rock-salt CdS [#225] by PBE → calculated smallest direct gap 1.625 eV; vs experiment: CdS (P63mc): band gap = 2.42 eV (bulk)
tetragonal BiO₂TeY [#107] by LDA → lowest optical phonon at the zone centre (negative if imaginary) 68.07 cm⁻¹
α-OSn [#129], (001) in-plane biaxial strain of -2% by LDA → lowest optical phonon at the zone centre (negative if imaginary) 118.9 cm⁻¹
orthorhombic As₂B₄NP [#25] by LDA (remark: doubtful: it includes the strain energy of another functional's geometry) → formation energy 0.23 eV/atom
tetragonal HgPbSSe [#123] by SCAN → density of states within about 0.2 eV of the Fermi level 0.254 states/eV per atom, mean Fermi velocity 6.199 10⁵ m/s
triclinic KMoS₂ [#2], -1% [100] uniaxial strain by PBEsol → energy relative to the unstrained cell 0.939 meV/atom, uniaxial stress, positive in tension -1.397 GPa
trigonal ordered W₀.₅Mo₀.₅N [#164], uniaxial ε_[0001] = +1.5%, ε_⊥ = 0 by PBE (remark: doubtful) → energy relative to the unstrained cell 5.269 meV/atom
tetragonal CuPt₄Ta₂Ti₃ [#99] by PBEsol → formation energy -0.65 eV/atom
trigonal N₄Nb₂TaZr [#156], (0001) in-plane biaxial strain of -2.4% by SevenNet-l3i5 (machine-learned potential) → volume 10.8 Å³/atom
InB3N3Sb [Pmm2], at 2 GPa by r2SCAN+rVV10 (remark: doubtful) → density of states within about 0.2 eV of the Fermi level 0.165 states/eV per atom
tetragonal Co₈Mo₃Ti [#115] by PBEsol (remark: doubtful) → net magnetic moment 0.30 μB/atom
monoclinic Cd₂MgSe₃ [#4], uniaxial ε_[010] = +1%, ε_⊥ = 0 by r²SCAN → hole mass (harmonic mean over directions) 0.417 m_e, energy relative to the unstrained cell 0.621 meV/atom, uniaxial stress, positive in tension 0.712 GPa